LDA run on Zn-W co-doped wurtzite GaN with 12.5% Zn and 4.17% W on the cation sites, stress-free, one quasi-random Ga40Zn6W2N48 cell (remark: not checked against measurements) finished: longitudinal sound speed along c at open circuit = 7.44 km/s
HSE06 run on oxygen-vacancy–fluorine complex near the interface of an amorphous HfO2 film on amorphous InGa3Zn2O8, 2.5 Å into the amorphous InGa3Zn2O8 from interface 1 (remark: one site in one model; includes a wider rearrangement of the stack; a lower structure may be missing; not checked against measurements) finished: passivation reaction energy (negative if exothermic) exchanging atoms with F2 molecules (Fermi level at mid-gap of amorphous InGa3Zn2O8) = -2.79 eV, passivation reaction energy (negative if exothermic) from HF, releasing 1/2 H2 (Fermi level at mid-gap of amorphous InGa3Zn2O8) = 0.11 eV
r2SCAN on r2SCAN+rVV10 geometries run on amorphous InGaZnO4 with 6.9 OH per nm², Ta atom (bonded to 5 N, and to O of the surface) of intact adsorbed Ta(NMe2)5, coverage 0.86 per nm² (remark: one small patch, and a learned potential made the glass; the surface is metastable, as it has a lower form; at best metastable, as a reacted form is lower) finished: Bader charge of Ta (ground state) = 2.66 e, Bader charge of Ta (with the core hole, counting its charge) = 2.37 e, adsorbate's gain of Bader electrons with the core hole (which overstates the charge transfer) = 0.19
PBE0-D3(BJ)/SMD//B3LYP-D4 with no outer waters run on displacement of 2 H2O from aqueous [Mn(H2O)6]²⁺ by C6H5O7³⁻ to form [Mn(C6H5O7)(H2O)4]⁻, ligand, in any protonation state: citrate (remark: the same calculation in ωB97M-V/SMD missed its lab check; the method's mean absolute error on like measurements is 8.8 log units) finished: log10 of the binding constant at 25 °C = 15.1
r2SCAN+rVV10//rev-vdW-DF2 run on the reaction 2 Ru(dmbd)(CO)3(g) + 6 SiH3Cl(g) → Ru2Si3(s) + 3 SiCl2(g) + 6 C2H2(g) + 6 CO(g) + 13 H2(g), dmbd: 2,3-dimethylbutadiene (remark: this method missed its lab check, putting depositions too far uphill) finished: electronic reaction energy = 23.91 eV, reaction free energy with each gas at 1 bar (200 °C) = 8.79 eV, reaction free energy with each gas at 1 bar (300 °C) = 6.09 eV, reaction free energy with each gas at 1 bar (400 °C) = 3.37 eV
HSE06-D3(BJ)//r2SCAN+rVV10 run on amorphous SiO2 with 4.1 OH/nm², reaction [CH3O3S]* + HfCp(NMe2)3 → NMe2* + [CH3O3S]Hf(C5H5)(NMe2)2 (HfCp(NMe2)3 = (cyclopentadienyl)tris(dimethylamido)hafnium) at a full inhibitor layer of methanesulfonic acid (bound by MeSO3H + OH* → CH3SO3* + H2O; 3.4 per nm²), less one molecule per cell,, 1.45 nm² cell (remark: not checked against measurements; one patch of a glass that a learned potential made; the slab has a lower form) finished: transition-state energy (relative to the separated reactants) = -0.03 eV, activation barrier (from the adsorbed state) = 0.84 eV, reaction energy (from the separated reactants to the adsorbed products) = -1.40 eV, reaction energy (from the separated reactants to the separated products) = -0.66 eV
rev-vdW-DF2 run on surface reaction CH3NCHC_ads → CH2NCHC_ads + H_ads on CoSi(100), Co/Si termination finished: C-H distance in the transition state (breaking bond) = 1.65 Å, magnitude of the transition state's imaginary frequency (rigid slab) = 607 cm-1, net Bader charge on the adsorbate in the transition state = -1.63 e, zero-point correction to the forward barrier = -0.17 eV
RPBE//r2SCAN+rVV10 run on AlN(10-10), with one F on each top Al and one H on each top N, after replacing 2.2 N per nm² by 3 F each, removal of one surface atom as AlF3(g), 0.93 nm² cell (remark: not checked against measurements; a rebuilt layer, which a real surface needn't reach; an upper bound) finished: removal energy (at the easiest site found, with any ligands taken from the surface) = 0.92 eV
transition-state theory on r2SCAN+rVV10 run on amorphous HfO2 with 6.7 OH/nm², reaction [C6H6N]* + Ru(EtCp)2 → EtCp* + [C6H6N]Ru(EtCp) (Ru(EtCp)2 = bis(ethylcyclopentadienyl)ruthenium) at a full inhibitor layer of aniline (bound by aniline + OH* → C6H6N* + H2O; 4.2 per nm²), 1.19 nm² cell, gas at 10 Pa (remark: not checked against measurements; from a constrained structure, not a true saddle; one patch of a glass that a learned potential made; the final products' energy is unknown; with estimated vibrations) finished: log10 of the net rate per site in s⁻¹, ignoring competing reactions (150 °C) = -61.9, log10 of the net rate per site in s⁻¹, ignoring competing reactions (250 °C) = -50.4, log10 of the net rate per site in s⁻¹, ignoring competing reactions (350 °C) = -42.6
r2SCAN + Boltzmann transport with a constant mean free path run on cubic NiP2, r2SCAN structure (remark: this method missed its lab check; its Fermi surface is small, so slight doping could change this greatly; it has a gap, or nearly one, in some functional, so may be no metal) finished: apparent carrier density from the size of the mean Hall coefficient at 295 K = 0.0264 ×10²² cm⁻³, Hall mobility at 295 K per nm of mean free path = 11.1 cm²/(V s)
HSE06 ΔSCF on r2SCAN geometries run on amorphous In-Ga-Zn oxide (In:Ga:Zn = 5:1:6), O atom (of a hydroxyl; neighbours Zn at 2.01 Å (which has 4 O), In at 2.17 Å (5 O), Zn at 2.32 Å (5 O); H at 0.990 Å; 0.99 Å from the defect) at interstitial H (charge +1; as a hydroxyl; nearest metals Zn at 2.4 Å, Zn at 2.4 Å, In at 2.5 Å, Zn at 2.8 Å and In at 2.9 Å) (remark: a learned potential made the glass; without the cell's charged background, about 0.2 eV higher per unit of positive charge) finished: core-level O 1s binding-energy shift (relative to its element's mean in the defect-free film) = 1.21 eV
LC-ωPBE-D3(BJ)/SMD//B3LYP-D4 run on solution-phase reaction HCl + Y(OH)2(OSi(OH)3)(H2O) → Si(OH)4 + YCl(OH)2(H2O) (H2O solvent), undissociated molecules at 1 mol/L in pure water, no explicit solvent (remark: checked against only a few measurements) finished: Gibbs energy of reaction at 25 °C = -57.7 kJ/mol
r2SCAN+rVV10 run on hydrogenated silicon nitride glass (SiN:H, H atomic fraction 20%) represented by Si44N62H26, one He atom, at one cell's bottleneck, in a ring of 10 Si and 10 N atoms, centred 1.69 Å from the nearest atom of the undisturbed glass, closest contact He to H 1.94 Å (remark: the glass is a bond-switching model) finished: length of the hop over the barrier = 5.2 Å, largest net move of an atom of the glass in the hop over the barrier = 0.0 Å, barrier of that single hop from its shallower side (at coarser settings) = 0.23 eV, barrier of that single hop from its deeper side (at coarser settings) = 0.38 eV
CCSD(T)//PBE0-D3(BJ) run on the gas-phase reaction SiCl4(NMe3) → SiCl4 + NMe3 (remark: not checked against measurements; a ligand is only loosely held) finished: bond dissociation enthalpy at 298 K = 18.4 kJ/mol
RPBE//rev-vdW-DF2 run on the reaction Mo(NH)F3* → MoNF3* + H* on Mo/N-terminated β-Mo2N(001) finished: activation barrier from the adsorbed reactant = 1.08 eV
scalar-relativistic r2SCAN run on cobalt–tin neutral-atom pair in isolation, lowest electronic state found, relative to the separate atoms (remark: not checked against measurements) finished: interaction energy (0.3 Å apart) = 8479.0 eV, interaction energy (0.35 Å apart) = 5715.4 eV, interaction energy (0.4 Å apart) = 3985.4 eV, interaction energy (0.45 Å apart) = 2876.4 eV, interaction energy (0.5 Å apart) = 2077.3 eV, interaction energy (0.6 Å apart) = 1098.4 eV
r2SCAN+rVV10 run on HfCl4 on the clean rutile TiO2(110) surface, coverage 0.87 per nm², intact (remark: at best metastable, as a reacted form is lower in r2SCAN+rVV10) finished: net Bader charge on the adsorbate = 0.05 e, vacuum level shift on adsorption = 1.18 eV
r2SCAN run on interstitial H in amorphous In-Ga-Zn oxide (In:Ga:Zn = 2:1:1), charge 0, with H bonded to Zn at 1.80 Å, Zn at 1.90 Å, In at 2.02 Å, and 2.21 Å from the nearest O (remark: a learned potential made the glass) finished: Bader charge of H = -0.22 e
r2SCAN run on interstitial Sn in amorphous SiO2, charge 0, mean over cells' lowest sites (remark: this method missed its lab check; a learned potential made the glass) finished: distance from Sn to its nearest atom = 2.03 Å
r2SCAN run on alpha-Al2O3 [R-3c], interstitial H next to interstitial H, charge 0, Ci symmetry, local vibrational mode: the 4th highest of 5, mainly a rattling of the whole H2 molecule finished: share of the mode's kinetic energy (on one of the defect's two H) = 0.46, share of the mode's kinetic energy (on the other of the defect's two H) = 0.46, angle of the motion from the c axis (for the other of the defect's two H) = 88 degrees
B2GP-PLYP-D3(BJ)//ωB97X-D3(BJ) run on the gas-phase dissociative ionization e⁻ + GaMe3(OMe2) → GaMe3⁺ + Me2O + 2 e⁻ (remark: not checked against measurements) finished: thermochemical threshold energy at 0 K = 9.09 eV
transition-state theory on rev-vdW-DF2//r2SCAN+rVV10 run on wurtzite CoO(0001) with 5.7 bridging OH per nm² (a model of cobalt's native oxide), reaction O-H* + Ru(dmbd)(CO)3 → O-Ru(CO)3(dmbd·H)* (Ru(dmbd)(CO)3 = tricarbonyl(2,3-dimethylbutadiene)ruthenium), 1.40 nm² cell, gas at 10 Pa (remark: this method missed its lab check on sticking probabilities; a lower path may exist; this method nearly closes the oxide's gap; with estimated vibrations) finished: log10 of the rate constant of the reaction from the adsorbed state in s⁻¹ (250 °C) = -2.9
binary-encounter-Bethe (BEB) theory on Hartree-Fock orbitals with an ωB97M-V threshold run on gaseous Mo(CF3)Cl5, name: pentachloro(trifluoromethyl)molybdenum (remark: not checked against measurements; Hartree-Fock's electronic state may differ from DFT's) finished: total electron-impact ionization cross section at 100 eV = 21.6 Å², total electron-impact ionization cross section at 200 eV = 17.8 Å², total electron-impact ionization cross section at 500 eV = 10.8 Å², total electron-impact ionization cross section at 1000 eV = 6.64 Å²
ωB97M-V/C-PCM//B3LYP-D4 run on breaking of the Si-O bond in a cluster model of SiO2, Si(OH)2F-OSi(OH)3, by HF with H3O⁺ participation in the aqueous phase, 3 further explicit waters, etchant at 1 mol/L, its parts already together, associative path (remark: this method missed its lab check) finished: Gibbs energy of the reactant complex relative to the separated reactants (25 °C) = 32.0 kJ/mol, Gibbs energy of the first transition state relative to the separated reactants (Si-F forms and H transfer, 25 °C) = 43.6 kJ/mol, Gibbs energy of the first intermediate relative to the separated reactants (adduct, 25 °C) = 35.6 kJ/mol, Gibbs energy of the second transition state relative to the separated reactants (H transfer, 25 °C) = 32.4 kJ/mol, Gibbs energy of the second intermediate relative to the separated reactants (adduct, 25 °C) = 27.7 kJ/mol, Gibbs energy of the third transition state relative to the separated reactants (Si-O breaks, 25 °C) = 32.6 kJ/mol